First-principles data

| formula | case | functional | remark | result |
|---|---|---|---|---|
| α-cristobalite SiO$_2$(101) surface with 4.9 single silanol groups per nm² | band of the Si-O stretch of OH bonded to Ru and Si (mixed with the motion of the slab's own bonds; bend of CH bonded to two C and Ru; one mode per cell) at the reacting site after the step O-H* + Ru(EtCp)(dmpd) → O-Ru(EtCp)* + Hdmpd (dmpd = 2,4-dimethylpentadienyl), 1.6 nm² cell | DFT-PBEsol | not checked against measurements; the product may have lower forms; rough, from few k-points | sum of the two in-plane components of the infrared intensity per cell 98 km/mol |
| (001) face of silicon (2×1 structure, rest of the surface covered with H) | band of the antisymmetric Si-H stretch of SiH3 bonded to Ge (2 modes per cell) at the reacting site after the step SiH3CH3(g) → SiH3* + CH3* (at the two atoms of one dimer (bare Ge and bare Ge)), 2.4 nm² cell | rev-vdW-DF2 | not checked against measurements; the product may have lower forms | infrared intensity I$_⊥$ (per cell, field perpendicular to the surface plane) 2.3 km/mol |